r2SCAN+rVV10 run on Rb3Ac2BiS6 (space group C2/m) finished: distance to the next valence band = 0.16 eV
r2SCAN+rVV10 run on C12H12IN3O (space group P-1) finished: distance to the next valence band = 0.11 eV